Simulation summary

[DFT-r2SCAN] NaInGeO₄ (010) surface [Pnma, orthorhombic]: E_vac − E_VBM = 6.21 eV
[DFT-r2SCAN] LiY₂SbO₆ (011) surface [P2₁/c, monoclinic]: E_vac − E_VBM = 5.44 eV
[r²SCAN+rVV10] Ba₄NbBi₄ (110) surface [P4₂/nmc, tetragonal]: E_vac − E_VBM = 2.67 eV
[r²SCAN+U+rVV10] ZnV₂O₆ (110) surface [C2/c, monoclinic]: E_vac − E_VBM = 8.76 eV
[DFT-r2SCAN] RbLuO₂ (0001) surface [P6₃/mmc, hexagonal]: E_vac − E_VBM = 1.13 eV
[DFT-r2SCAN] Mg₂C₃ (010) surface [C2/m, monoclinic]: E_vac − E_VBM = 4.24 eV
[r²SCAN+U] LiSr₂CuGa₂Te₂O₁₂ (001) surface [P1̄, triclinic]: E_vac − E_VBM = 1.48 eV
[r²SCAN+rVV10] GaAlS₃ (0001) surface [P3̄m1, trigonal]: E_vac − E_VBM = 7.63 eV
[DFT-r2SCAN] Zn₂OSe (102) surface [I4̄2d, tetragonal]: E_vac − E_VBM = 5.88 eV
[r²SCAN+rVV10] SiTe₄O₄F₂₀ (110) surface [I4̄, tetragonal]: E_vac − E_VBM = 10.21 eV
[DFT-r2SCAN] Ba₂Si₃O₈ (102) surface [P2₁, monoclinic]: E_vac − E_VBM = 3.91 eV
[r²SCAN+U+rVV10] CuGeO₃ (001) surface [Pmmn, orthorhombic]: E_vac − E_VBM = 7.18 eV